First-principles data

Formula	Space group	Case	Method	Remark	Result
H₃PO₄ attack on the Hf-O bond of the cluster Hf(OH)₃-OY(OH)₂(H₂O) representing doped or mixed HfO₂, aqueous phase	-	pathway with the entering group first bound to the metal, at 1 M etchant with 3 more explicit waters	ωB97M-V/SMD//B3LYP-D4	this method missed its lab check; in ωB97M-V/SMD it lies below a neighboring minimum, so is no barrier from that side; includes the metal's uptake of water; the metal may hold too few waters; forms with a further bridge, which can be much lower, were left out	G(TS2) − G(separated reactants) for H transfer at 25 °C -167.8 kJ/mol
chlorine interstitial near the heterointerface of an amorphous HfO₂ film on amorphous InGaZn₄O₇	-	3.2 Å into the amorphous InGaZn4O7 from interface 2, bonded to 3 Hf + 1 In + 1 Zn at charge +3, bonded to 2 Zn at charge -1	r2SCAN	one site in one model; a metastable level in HSE06; the glass itself may hold the carrier; not converged with the cell's size; the same calculation in HSE06 missed its lab check	E(+1/0) − EV, with EV of amorphous InGaZn₄O₇ 0.50 eV
SiH₂Cl₂* dissociating to SiH₂Cl* + Cl* on Ni/Si-terminated NiSi(111) at 1.3 iPr-amd/nm²	-	1.54 nm² cell, iPr-amd: N,N'-diisopropylacetamidinate	r2SCAN+rVV10//rev-vdW-DF2	the same calculation in rev-vdW-DF2 missed its lab check on clean surfaces' barriers; the clean surface's cell may differ in width; the clean surface's value is doubtful; it binds differently on the clean surface	transition-state destabilisation relative to the clean surface, both energies referenced to the gas (positive = less stable) 0.13 eV
W_ad on the Si-terminated (001) surface of WSi₂ (C11b)	-	ideal surface with the energetically preferred termination	RPBE	the same calculation in r2SCAN missed its lab check on pure metals' adatoms; its lowest form is W on Si's site plus Si adatom; a lower path may exist; this ideal face wouldn't be stable in equilibrium	Em 1.42 eV; migration barrier counted from the lowest metastable state on its path 1.06 eV; saddle-point energy relative to the unreconstructed defect 0.37 eV
monoclinic ZrO2	P21/c	Hf on Zr's site next to N on O's site, charge +2, spin 1/2, on the O site with 3 Zr at a mean 2.09 Å, about C1 symmetry, nucleus: Hf with 6 O at 2.06 to 2.25 Å and 1 N at 2.24 Å, part of the defect, 2.24 Å from the atom with the most spin	DD-PBE0 on HSE06 geometries	-	spin density integrated over the atom's Voronoi cell -0.004 electrons
Mn_Ni substitution at the CSL Σ5 (310)[001] symmetric tilt boundary in CaF2-structured NiSi₂	-	Γ = 1/0.92 atoms/nm²	r2SCAN	not checked against measurements	energy of the solute at its most stable segregation site minus that on a substitutional site in bulk NiSi₂ 0.59 eV
monoclinic InGaZnO₄	P2/m	Al-on-Ga substitution neighboring interstitial O (Al_Ga–Oᵢ), Ga and Zn ordered in rows, charge -2, C1 symmetry, local vibrational mode: the 2nd highest of 3 found about its light atoms	r2SCAN	its lab check passed, but had no case like this; the structure may be metastable in r2SCAN; may lie within the host's longitudinal optical band	ω_harm 715 cm^-1; harmonic vibrational frequency with ¹⁸O substituted for ¹⁶O at an O site 1.80 Å from the defect Al atom 709 cm^-1
wurtzite ZnO with Li on 8.33% of the cation sites and compensating vacancies on 4.17% of the O sites	-	stress-free, one quasi-random Zn44Li4O46 cell, uniform polarization reversal through the layered hexagonal structure	r2SCAN+rVV10	not checked against measurements	energy barrier to polarisation reversal, ΔEb 80.9 meV per formula unit; energy of the switched state relative to the initial state, with the dopant sites unchanged 16.8 meV per formula unit; Psp (half the switching charge along c) 81.3 μC cm⁻²
gaseous Ru(OAc)3	-	name: tris(acetato)ruthenium	binary-encounter-Bethe (BEB) theory on G0W0 levels//ωB97X-D3(BJ)	not checked against measurements	Maxwell-averaged electron ionisation rate coefficient ⟨σv⟩ at Te = 2 eV 5.9e-16 m³/s; Maxwell-averaged electron ionisation rate coefficient ⟨σv⟩ at Te = 3 eV 4.9e-15 m³/s; Maxwell-averaged electron ionisation rate coefficient ⟨σv⟩ at Te = 5 eV 3.3e-14 m³/s; Maxwell-averaged electron ionisation rate coefficient ⟨σv⟩ at Te = 10 eV 1.8e-13 m³/s
polar orthorhombic (Pca21) ZrO2 with Zn on 6.25% of the cation sites and W on 6.25% of the cation sites	-	stress-free, one quasi-random Zr28Zn2W2O64 cell, uniform polarization reversal with oxygen crossing the cation planes, through Pbcm	HSE06 on r2SCAN+rVV10 geometries	not checked against measurements	energy barrier to polarisation reversal, ΔEb 145.2 meV per formula unit
polar orthorhombic (Pca21) HfO2 with In on 6.25% of the cation sites and compensating vacancies on 1.56% of the O sites	-	(001) film at 0% biaxial strain, one quasi-random Hf30In2O63 cell, uniform polarization reversal through the tetragonal structure	HSE06 on r2SCAN+rVV10 geometries	not checked against measurements	energy barrier to polarisation reversal, ΔEb 65.3 meV per formula unit
clean anatase TiO₂(101)	-	F atom (bonded to Cl) of intact adsorbed ClF3, surface coverage 0.86 nm⁻²	r2SCAN on r2SCAN+rVV10 geometries	at best metastable, as a reacted form is lower	ground-state QTAIM charge of F -0.40 e
wurtzite GaN	P63mc	W on Ga's site, charge +2, spin 1/2, about Cs symmetry, nucleus: Ga with 4 N at 1.92 to 2.01 Å, 3.23 Å from the atom with the most spin	HSE06	the isotropic part lacks core polarization	⁶⁹Ga A-tensor eigenvalue of least magnitude 125 MHz; intermediate-magnitude principal value of the ⁶⁹Ga hyperfine tensor 125 MHz; largest-magnitude principal value of the ⁶⁹Ga hyperfine tensor 146 MHz
α-Al₂O₃	-	Fe in an interstitial position (Feᵢ), charge state +1, 3 unpaired electrons, free-carrier scattering neglected, defect concentration 1 × 10²⁰ cm⁻³, T = 300 K, RTA	PBEsol (partly with r2SCAN force constants) + T-matrix and Boltzmann transport	the same calculation in r2SCAN missed its lab check on dopants that give free carriers; the defect's scattering is probably a little low; leaves out scattering by the defect's spin or reorientation; sensitive to a small gap between the defect's levels	frequency up to which the spectral thermal conductivity integrates to 50% of κ_lat 4.0 THz; phonon mean free path at 50% cumulative thermal conductivity 44 nm
elementary step cyclo[C(CH₃)(SiH₃)CHCHCHCH]* → (MeCp)* + SiH₃* on Si-terminated (210) HfSi in the b < c < a axis convention	-	-	optB88-vdW//rev-vdW-DF2	not checked against measurements	reaction energy E_rxn, non-interacting separate adsorbates -0.78 eV
EtSH adsorbed on bare tetragonal SrTiO3(001), SrO-ended	-	molecular adsorption, coverage 0.83 nm⁻²	HSE06-D3//r2SCAN+rVV10	not checked against measurements; the real surface's reconstruction is left out; at best metastable, as a reacted form is lower in r2SCAN+rVV10	adsorption energy, defined as E(adsorbate/surface) − E(surface) − E(free adsorbate) -0.83 eV
elementary step H₂O* → OH* + H* on CH₂CHCHCH₂-covered Mo(110) with 1.8 preadsorbed CH₂CHCHCH₂ per nm²	-	in-plane cell area 1.12 nm²	harmonic transition-state theory on optB88-vdW//rev-vdW-DF2	the same calculation in rev-vdW-DF2 missed its lab check on clean surfaces' barriers; the layer has a lower arrangement that the search missed	decadic logarithm of the forward rate coefficient in s⁻¹ at 200 °C 10.1; decadic logarithm of the forward rate coefficient in s⁻¹ at 300 °C 10.4; decadic logarithm of the forward rate coefficient in s⁻¹ at 400 °C 10.7; base-10 logarithm of the per-site reverse rate constant in s⁻¹ at 300 °C and unit coverages -2.6
Si monovacancy near the interface between Si₃N₄ and Si(111)	-	7.0 Å into the Si from interface 1, Si coordination 4	TASK	one site in one model; one charge is only metastable; a nearby site is lower; a lower state of another sort isn't counted; not converged with the cell's size; the same calculation in HSE06 missed its lab check	Fermi energy relative to the Si VBM at which charge states -1 and -2 are equally stable 1.02 eV
MoO2Cl2 adsorbed on Si-terminated Mo3Si(110) precovered with 5.9 I per nm²	-	1.35 nm² cell	optB88-vdW//rev-vdW-DF2	the same calculation in rev-vdW-DF2 missed its lab check on clean surfaces; it may split as it lands; it binds differently on the clean surface	adsorption energy difference from the bare surface (positive if weaker) 2.21 eV
gas-phase dissociation MoO2H(iPr-amd) → MoO2H + iPr-amd	-	iPr-amd: N,N'-diisopropylacetamidinato	r2SCAN-D4//ωB97X-D3(BJ)	not checked against measurements	bond dissociation energy at 0 K 4.50 eV
a-Ga-Zn-O (cation ratio Ga:Zn = 1:2)	-	Zn atom (bonded to 4 O; 2.77 Å from the defect) at an O vacancy holding one H (charge -1; as H on metal; the missing O was bonded to 1 Ga and 3 Zn; nearest metals Zn at 1.7 Å, Ga at 1.9 Å, Zn at 1.9 Å, Zn at 2.0 Å and Zn at 3.5 Å)	LAK on r2SCAN geometries	such values missed their lab check; a learned potential made the glass; it may ionize in a larger cell; metals trap two of the electrons, and in HSE06 such forms are almost never as stable as charge +1	⁶⁷Zn quadrupole coupling constant (C_Q) 13.9 MHz
cubic C	Fd3̄m	substitutional Li impurity (Li_C), net charge -1, S = 1 spin state, roughly Cs-symmetric	HSE06	such values missed their lab check; not corrected for spin contamination; D's sign means little	spin-spin contribution to the zero-field splitting D 2447 MHz; spin-spin ZFS parameter abs(ESS) 725 MHz
hydroxylated (111) surface of bixbyite-type In₂O₃, bearing 3.4 bridging OH groups per square nanometre	-	reaction O-H* + Zr(NMe2)4 → O-Zr(NMe2)3* + HNMe2 (first ligand exchange), A = 1.78 nm² per surface cell	RPBE//r2SCAN+rVV10	r2SCAN+rVV10 missed its lab check on barriers; a barrierless path may exist	activation energy with respect to the adsorbed reactant 0.25 eV; ETS relative to separated reactants 0.65 eV; Ea,rev (from adsorbed products) 0.20 eV; overall reaction barrier, maximum energy rise from any state to a subsequent state, including product desorption 0.65 eV
gaseous NbF5(NHMe2)⁺	-	doublet, in loosely held pieces, cation of: (dimethylamine)pentafluoroniobium	ωB97X-D3(BJ)	-	charge on the Nb atom from Hirshfeld population analysis (HPA) 1.20 e; minimum Hirshfeld charge on a single F atom -0.27 e; Hirshfeld charge of the most positive fluorine atom -0.19 e; Hirshfeld Nα − Nβ for the Nb atom 0.00; Hirshfeld spin population ρ_spin of each F 0.00